r2SCAN ΔSCF gives an added Al atom (bonded to 5 O at 1.82 to 2.10 Å and 1 N at 2.32 Å; 2.4 Å into the monoclinic ZrO2(010) from the electrode's outer plane) at Al on Zr's site (2.4 Å into the monoclinic ZrO2(010) from the electrode's outer plane) in a stack of TiN(001)/ZrO2(010)/TiN(001) heterostructure with ZrO2 in the monoclinic phase (remark: atoms' shifts narrowly missed their lab check; one small model of the interface; the stack has a lower, rebuilt form; includes a wider rearrangement of the stack; the stack's own moments are left out; the oxide's binding energies are probably too high) an Al 2p core-electron binding energy (CEBE) from the Fermi level, with one-line calibration to experiment of 75.01 eV.